Computed values

Within hybrid DFT (HSE06), a N-for-O substitution (NO) in cassiterite (tin(IV) oxide) (charge 0, spin 1/2, about C2v symmetry, nucleus: Sn with 6 O at 2.04 to 2.07 Å, 4.7 Å from the atom with the most spin) (remark: the isotropic part lacks core polarization) is found to have a principal ¹¹⁹Sn hyperfine value (smallest in size) of 22.1 MHz, a principal ¹¹⁹Sn hyperfine value (middle in size) of 22.2 MHz and a principal ¹¹⁹Sn hyperfine value (largest in size) of 24.1 MHz.